First-principles data

Formula; Symmetry; Case; Functional; Workfunction [eV]
hexagonal Sm3Sc2Pt3; P63/mcm, No. 193; (10-12) slab; DFT-r2SCAN; 3.2
orthorhombic Fe5Co4Ge; Cmmm, No. 65; (151) slab; DFT-r2SCAN; 4.8